Calculated properties

Calculations on NdCoSi₃ in I4mm with DFT-r2SCAN yield a volume per atom of 16.2 Å³/atom.